DFT results

reconstructed adsorbate-free β-Si<sub>3</sub>N<sub>4</sub>(0001), one impact of a neutral 25 eV He atom, incident along the normal, on a line that passes 1.78 Å from N 0.8 Å below the top and 0.46 Å from Si 1.9 Å below the top, slab at 0 K
functional: r²SCAN molecular dynamics
remark: not checked against measurements; the pseudopotentials make the closest collision's repulsion too low; one trajectory, not a mean
final count N<sub>broken</sub> of broken slab bonds: 0.00